First-principles data

crystal, system, functional, remark, solute segregation energy with respect to the most stable solute site in bulk Ru (negative for attraction) [eV]
interstitial-site C at the 64° asymmetric boundary joining (8 -9 1 12) and (3 2 -5 -18) grain surfaces in Ru (hcp), "ML-potential energy ranking 32 of 106 (1 = lowest energy), solute loading 0.8 atoms per nm²", r2SCAN meta-GGA, not checked against measurements, -0.95